DFT results

At the SCAN level, Hf2TiVO8 [Pmm2] (at 3 GPa) shows an average DOS within approximately ±0.4 eV of the Fermi level of 0.122 states/eV per atom, a spin polarization near the Fermi level of 99.03 % and a largest atomic spin magnetic moment of 1.020 μ_B.

At the mBEEF level, rhombohedral Al2Ru5 [R-3m] shows an average DOS within approximately ±0.2 eV of the Fermi level of 0.675 states/eV per atom, a spin polarization near the Fermi level of -5.75 % and a largest atomic spin magnetic moment of 1.365 μ_B.